hybrid DFT (HSE06) gives Na2Si2O5 (P2/c, No. 13) a calculated band gap of 6.24 eV.
an optimally tuned hybrid with spin-orbit coupling predicts that Zn2Ge3O8 (P4332, No. 212) has a calculated band gap of 5.54 eV.